Calculated properties

Compound  Space group  Theory  Remark  ΔE_mix vs. Pm ScAl3N4 and Pm ScB3N4 [meV atom⁻¹]
ordered Sc0.5Al0.5BN2  Pm, #6  RPA@r²SCAN  doubtful: the cell and its end members may not have kept one structure  124.1